Computed values

Rh (No. 225), Ag_Rh at the ISF on the (111) plane | r2SCAN (remark: not checked against measurements) | segregation energy at the site closest to the fault plane (negative = bound): -0.118 eV
Si (No. 227), He interstitial at the (111) intrinsic stacking fault, charge 0 | HSE06 on r2SCAN geometries (VASP) (remark: not checked against measurements) | minimum segregation energy over the fault sites (E_seg < 0 when bound): -0.323 eV